| compound | space group | system | functional | remark | result |
|---|---|---|---|---|---|
| ordered Cd0.75Zn0.25Se | P-43m | on the lattice of Cd3ZnS4 | MS-PBEl | - | effective mass of electrons 0.10 mₑ |
| Mn5Co | P-62m | +1.5% shear strain between [0001] and [11-20] | WC | - | density of electronic states g(E) within roughly 0.2 eV on either side of the Fermi level 1.235 states/eV per atom |
| HfReS2Se2 | P-3m1 | - | DFT-LDA | - | volume per atom 19.5 Å3/atom |
| CsRbH2 | P4/mmm | +1.2% biaxial strain in the (110) plane | DFT (PBEsol) | - | lattice strain perpendicular to the (110) planes -0.625 % |
| intermetallic V5Al4 | I4/mmm | +1% biaxial strain in the (110) plane, other dimensions held | r2SCAN meta-GGA | - | avg. NN distance r_NN 2.607 angstrom; shortest V nearest-neighbour distance 2.577 angstrom; longest V bond length in the first coordination shell 2.989 angstrom |
| tantalum tin arsenide Ta6Sn2As | P-62m | - | PET-MAD-S 1.6 (machine-learned potential) | without LO-TO splitting | highest-frequency Γ mode without LO–TO splitting 278 cm-1 |
| strontium molybdenum fluoride SrMoF6 | Fm-3m | - | DFT (PBEsol) | - | enthalpy of formation -3.00 eV atom⁻¹ |
| In2Ga2P3Sb | Cm | +3% biaxial strain in the (010) plane, other dimensions held | DFT (PBEsol) | - | strain-induced change in total energy 19.52 meV atom⁻¹; mean biaxial stress (tension positive) 4.032 GPa |
| Rh3Co13 | Cmm2 | - | MACE-MPA-0 (machine-learned potential) | without LO-TO splitting | highest-frequency Γ mode without LO–TO splitting 273 cm-1 |
| intermetallic CoPt2 | I4/mmm | +2% biaxial strain in the (001) plane | WC | - | total magnetic moment per atom 0.88 Bohr magnetons per atom |
| intermetallic Ti3Mo5 | P4/mmm | - | DFT (PBEsol) | - | density of electronic states g(E) within roughly 0.2 eV on either side of the Fermi level 1.038 states/eV per atom; polycrystalline shear modulus in the Voigt-Reuss-Hill approximation 65.69 GPa; modulus of elasticity (Hill average) 177.9 GPa; C11 356.9 GPa; C12 124.0 GPa; C13 138.1 GPa |
| intermetallic Pt2CoRu5Al8 | I4/mmm | +2% biaxial strain in the (100) plane, other dimensions held | r2SCAN meta-GGA | - | density of electronic states g(E) within roughly 0.4 eV on either side of the Fermi level 0.470 states/eV per atom; strain-induced change in total energy 15.95 meV atom⁻¹; mean biaxial stress (tension positive) 9.261 GPa |
| In2Al5P5Sb2 | R3m | -1.5% uniaxial strain along [11-20] | DFT (PBEsol) | - | strain-induced change in total energy 1.684 meV atom⁻¹; uniaxial stress σ (positive in tension) -1.457 GPa |
| Pd3Ga | Pm-3m | - | r2SCAN meta-GGA | - | bulk modulus B_0 178 GPa |
| In2CuVS4 | Amm2 | - | DFT (PBEsol) | - | total magnetic moment per atom 0.24 Bohr magnetons per atom |
| PuNi2Si2 | I4/mmm | - | DFT (PBEsol) | - | total magnetic moment per atom 0.00 Bohr magnetons per atom |
| Os2Fe4GaSn | Amm2 | +1.2% biaxial strain in the (010) plane | DFT (PBEsol) | - | longest Os bond length in the first coordination shell 2.837 angstrom; lattice strain perpendicular to the (010) planes -0.995 % |
| Ga6AsSb5 | C222 | - | PET-MAD-S 1.6 (machine-learned potential) | without LO-TO splitting | highest-frequency Γ mode without LO–TO splitting 236 cm-1 |
| yttrium scandium iron oxide Y5ScFe2O2 | Amm2 | - | MACE-MPA-0 (machine-learned potential) | - | polycrystalline shear modulus in the Voigt-Reuss-Hill approximation 24.11 GPa; modulus of elasticity (Hill average) 63.89 GPa; ν_VRH 0.325; v_L (polycrystal) 4.197 km s⁻¹; polycrystalline shear wave velocity 2.136 km s⁻¹; Debye temperature from elastic wave velocities 263.0 K |
| LaY5IrSe2 | Amm2 | - | MACE-MPA-0 (machine-learned potential) | - | volume per atom 25.6 Å3/atom |
| CoIrNi2Si4 | Pmm2 | - | PET-OMat-S (machine-learned potential) | - | bulk modulus B_0 194 GPa |
| Zr3Cr2C2N3 | R3m | - | DFT (PBEsol) | - | enthalpy of formation -0.95 eV atom⁻¹ |
| iron cobalt nitride Fe3CoN4 | P-43m | - | r2SCAN meta-GGA | doubtful: two programs disagree under PBEsol | enthalpy of formation -0.03 eV atom⁻¹ |
| intermetallic WAgCoCu | F-43m | - | r2SCAN meta-GGA | - | average Fermi velocity 3.245 10⁵ m/s; spin polarization P close to the Fermi level -42.44 % |